Q: What does PBE0-D3(BJ)/SMD//B3LYP-D4 give for the aqueous cleavage of the Ge-Si bond of Ge(SiH3)(OH)2-SiH3 (a cluster model of SiGe) by water (3 further explicit waters, in pure water, associative path) (remark: this method missed its lab check; ωB97M-V's barriers for Ge and SiGe are far above those from measured etch rates)?
A: The Gibbs energy of activation at 25 °C taken as the largest increase from the reactants or any preceding minimum is 151.4 kJ/mol and the log10 of the Eyring rate constant per bond (s⁻¹) in pure water at 25 °C is -13.7.

Q: What does r²SCAN+rVV10//rev-vdW-DF2 give for the fragmentation of surface-bound MoO(OH)Br2 into surface-bound MoOBr2 and OH on the silicon-terminated (10-11) face of MoSi2 in its hexagonal form (remark: this method puts whole depositions too far uphill)?
A: The energy of reaction with all species adsorbed separately is -0.88 eV.

Q: What does transition-state theory on HSE06-D3(BJ)//r²SCAN+rVV10 give for the etch step (*Si)2(*SiH)SiH + HBr(g) → (*Si)2SiHBr + *SiH2 (HBr breaking the Si-Si dimer bond) on Si(100) 2×1 with both atoms of every dimer bearing one H (1.18 nm² surface cell) (remark: r2SCAN+rVV10 missed its lab check on barriers)?
A: The log10 of the rate of passing over the activation barrier in s⁻¹ per available site, gas reactant at 1 Torr, 25 °C is -14.3, the log10 of the rate of passing over the activation barrier in s⁻¹ per available site, gas reactant at 1 Torr, 250 °C is -6.9, the log10 of the rate of passing over the activation barrier in s⁻¹ per available site, gas reactant at 1 Torr, 600 °C is -2.8, the common logarithm of the elementary-step rate constant in s⁻¹ at 25 °C, referenced to the adsorbed state is -8.6 and the common logarithm of the elementary-step rate constant in s⁻¹ at 250 °C, referenced to the adsorbed state is -0.1.

Q: What does r²SCAN+rVV10 give for the reaction Si-O + H2O → Si-OH + H-O of one molecule with one Si-O bond in La2Si2O7 in non-crystalline form (for one 1.61 Å Si–O bond chosen for a low-energy transition state, attacked Si bonded to 4 O, leaving O bonded to 1 Si and 2 La at 115° and 144° to that bond) (remark: a learned potential made the glass; other bonds change too)?
A: The zero-point energy correction to the pre-reaction complex energy (relative to the free gas and the empty glass) is 0.11 eV.

Task: estimate the rev-vdW-DF2 result for CH2CHC(O)CHCHCCH* on Mo(110) (remark: this method missed its lab check).
Answer: chemisorption or physisorption energy (negative if bound) -7.27 eV and ΔE_f (vs. CH4(g), H2O(g), H2(g)) 4.32 eV

Task: estimate the HSE06-D3(BJ)//r²SCAN+rVV10 result for the ligand transfer F* + HI → I* + HF, which hands I to a top Zn atom (originally bonded to 4 F and 1 O) on fluorinated ZnO(10-10) in the wurtzite structure, 11.9×10¹⁴ F/cm² (1.34 nm² surface cell) (remark: not checked against measurements; the surface is metastable, as it has a lower form).
Answer: energy of adsorption before the reaction step (negative if bound) -0.41 eV, E_rxn, isolated reactants to isolated products -1.00 eV, energy of reaction from the isolated reactants to the adsorbed products, without desorption -1.11 eV and desorption energy of the product molecule 0.11 eV

Q: What does r²SCAN+rVV10 give for the reaction Si-O + HCl → Si-Cl + H-O of one molecule with one Si-O bond in phosphosilicate glass (PSG) with P:Si = 1:8 (Si32P4O74 model) (single site chosen for a low-energy product: bond length 1.63 Å, Si under attack with 4 O neighbors, departing O with 2 Si neighbors and a bond angle of 137°) (remark: this method missed its lab check on reaction energies; the glass is a bond-switching model)?
A: The ΔG of reaction at 25 °C, 1 bar per gas is 0.31 eV, the ΔG of reaction at 400 °C, 1 bar per gas is 0.87 eV and the ΔG of reaction at 900 °C, 1 bar per gas is 1.59 eV.

Q: What does r2SCAN give for an O atom (bonded to 1 In and 2 Ga; 3.35 Å from the defect) at an O vacancy (charge +2; the missing O was bonded to 1 In, 1 Ga and 2 Zn; nearest metals Zn at 2.4 Å, Zn at 2.4 Å, Ga at 2.6 Å, Zn at 3.3 Å and Ga at 3.4 Å) in amorphous 1:1:2 indium-gallium-zinc oxide (remark: such values missed their lab check; a learned potential made the glass; includes a lasting rearrangement of the glass)?
A: The electric quadrupole coupling constant C_Q of the O-17 nucleus is 4.86 MHz and the asymmetry parameter of the nuclear quadrupole interaction is 0.39.

Q: What does r2SCAN give for Cu_i migration in cubic Sc2O3 (path: the lowest for long-range travel, charge +1) (remark: not checked against measurements)?
A: The migration barrier E_m is 0.17 eV.

Task: estimate the PBE0-D3(BJ) result for the gas-phase reaction SiH2Cl2 → SiCl2 + H2.
Answer: magnitude of the imaginary frequency at the transition state 1400 cm-1, shortest Si-H distance in the transition state (breaking bond) 1.499 Å, longest Si-H distance in the transition state (breaking bond) 1.697 Å and H-H distance of the forming bond at the TS 1.194 Å

Q: What does PBE0-D3(BJ)/SMD//B3LYP-D4 give for the aqueous cleavage of the Ga-O bond of Ga(OH)2(H2O)-OGa(OH)2(H2O) (a cluster model of Ga2O3) by oxalic acid (extra explicit waters: 3, etchant: 1 M, path: new group binds to the metal first) (remark: this method missed its lab check; the metal has fewer neighbors than in many solids, so may react far more easily than its film; the metal may hold too few waters; ωB97M-V's barriers on metals are below measured ones; forms with a further bridge, which can be much lower, were left out)?
A: The Gibbs energy of activation at 25 °C taken as the largest increase from the reactants or any preceding minimum is 51.7 kJ/mol and the per-bond log10 TST rate (rate in s⁻¹) for 1 M etchant at T = 25 °C is 3.7.

Task: estimate the r²SCAN+rVV10//rev-vdW-DF2 result for a (211) slab of Pt2Si (I4/mmm, #139) (outer planes as cut: Pt/Pt/Si/Pt at depths of 0.0/0.8/1.3/1.7 Å, axes: 4.0 × 4.0 × 6.0 Å) (remark: not checked against measurements).
Answer: work function φ 5.35 eV
In the lab, Pt2Si (I4/mmm) shows a work function of 5.6 eV (approximate mid-value of reported values).